Computed values

We ran r2SCAN+U on KFeMo2O8 (P-3m1) and found that its ΔEf is -1.98 eV atom⁻¹.
When RbMnCoAs₂ (rubidium manganese cobalt arsenide) (P4/mmm, #123) is calculated with r²SCAN, the ΔEf is -0.46 eV atom⁻¹.
We ran r²SCAN on MgInAlTe₄ (magnesium indium aluminum telluride) (I-4, #82) and found that its computed minimum direct band gap is 2.07 eV.
We ran GGA-PBE on KGdO2 (R-3m) and found that its net magnetic moment μ is 0.00 μB/atom.
When PtTcF6 (C2/m) is calculated with r²SCAN, the volumetric mass density is 5.73 g/cm³, the energy relative to competing phases is 67 meV/atom and the E_coh is 4.02 eV atom⁻¹.
When Cs₂PdBi₂ intermetallic (Cmcm, #63) is calculated with HSE, the computed band gap Eg is 1.02 eV.
When LiHfZr3Cl4 (R-3m) is calculated with r2SCAN+D4, the net magnetic moment μ is 0.00 μB/atom.
We ran r2SCAN+U on Ca₂YMoO₆ (calcium yttrium molybdenum oxide) (P2₁/c, #14) (remark: the magnetic order is undecided) and found that its net magnetic moment μ is 0.10 μB/atom.
Experimentally, Ba2SrPuO6 (phase not stated) has a formation enthalpy of -3023.3 kJ/mol (single crystal, 298.15 K). We ran r²SCAN on Ba₂SrPuO₆ (barium strontium plutonium oxide) (P2₁/c, #14) and found that its ΔEf is -3.07 eV atom⁻¹.
When B1 GdAs is calculated with r2SCAN+rVV10, the bulk modulus is 80 GPa.
We ran HSE on KAgZnTe2 (I-4m2) and found that its computed band gap Eg is 1.56 eV.
When Li₂NiFe₂O₅ (lithium nickel iron oxide) (C2/m, #12) is calculated with r2SCAN+U, the ferromagnetic stabilization energy at fixed geometry is -44.0 meV per magnetic atom, the change in ferromagnetic stabilization energy per 1% increase in volume is 1.18 meV per magnetic atom, the relative volume difference between parallel and antiparallel spin alignments (parallel minus antiparallel) is 0.42 % and the local moment size ratio mFM/m_AFM is 1.01.
When MnRb₂ClF₄ (P4/mmm, #123) is calculated with HSE, the maximum on-site magnetic moment is 3.21 μ_B, the magnetisation μ0M is 0.00 T and the energy advantage of parallel spin alignment over the best alternative arrangement is -64 meV per magnetic atom.
We ran GGA-PBE on NbSeCl (R3m, #160) and found that its mean atomic volume is 24.1 Å^3/atom.
When Rb₂PbTa₂O₇ (rubidium lead tantalum oxide) (I4/mmm, #139) is calculated with r²SCAN, the volumetric mass density is 7.78 g/cm³, the energy relative to competing phases is -3 meV/atom and the E_coh is 5.93 eV atom⁻¹.
When BaZrTe₃ (barium zirconium telluride) (Pnma, #62) is calculated with r2SCAN+rVV10, the ΔEf is -1.44 eV atom⁻¹.
When FeVO₃ (iron vanadium oxide) (R3c, #161) is calculated with r²SCAN, the ΔEf is -2.17 eV atom⁻¹.
When CsB₂AsO₆ (Ima2, #46) is calculated with HSE, the computed minimum direct band gap is 4.33 eV.
When Si₂NH₃O₄ (R3, #146) is calculated with HSE, the computed minimum direct band gap is 6.62 eV, the volumetric mass density is 2.28 g/cm³ and the energy relative to competing phases is 45 meV/atom.
We ran r2SCAN+rVV10 on PbMn2GeO6 (R3) and found that its computed band gap Eg is 1.22 eV.
We ran r²SCAN on MnS (manganese sulfide) (P6₃/mmc, #194) and found that its largest altermagnetic band splitting is 0.87 eV, its avg. altermagnetic splitting ΔE_avg is 0.205 eV and its E(lowest non-altermagnetic order) − E(lowest altermagnetic order) is 26.5 meV per magnetic atom.
When YbPdAl₂ intermetallic (Cmcm, #63) is calculated with r²SCAN, the volumetric mass density is 7.29 g/cm³, the energy relative to competing phases is 1 meV/atom, the E_coh is 4.09 eV atom⁻¹ and the density of states at the Fermi level is 0.82 per eV per atom.
We ran r2SCAN+U on Li₁₁Co₆O₁₈ (lithium cobalt oxide) (Fdd2, #43) and found that its mean atomic volume is 8.1 Å^3/atom.
When NaCaCl₃ (sodium calcium chloride) (Cmcm, #63) is calculated with GGA-PBEsol, the ΔEf is -2.18 eV atom⁻¹.
We ran GGA-PBEsol on Na2S2O7 (P1) and found that its net magnetic moment μ is 0.00 μB/atom.
We ran r2SCAN+D4 on H₂IBrO₂ (P1, #1) and found that its net magnetic moment μ is 0.00 μB/atom.
We ran r2SCAN+U on Fe₂OF₄ (Cc, #9) and found that its largest altermagnetic band splitting is 0.14 eV, its avg. altermagnetic splitting ΔE_avg is 0.030 eV and its E(lowest non-altermagnetic order) − E(lowest altermagnetic order) is 16.9 meV per magnetic atom.
We ran r2SCANh on SrBe₄O₅ (strontium beryllium oxide) (C2, #5) and found that its computed band gap Eg is 5.79 eV.
We ran rev-vdW-DF2 on InTlTeSe (Fmmm, #69) and found that its mean atomic volume is 30.8 Å^3/atom.
We ran r2SCAN+rVV10 on BaCu2ZrSe4 (C2/m) and found that its ΔEf is -1.29 eV atom⁻¹.
When PaUO5 (Ima2) is calculated with r2SCAN+rVV10, the net magnetic moment μ is 0.00 μB/atom.
We ran r2SCAN+U+rVV10 on Co2CrCl6 (Pnnm) and found that its computed minimum direct band gap is 1.08 eV.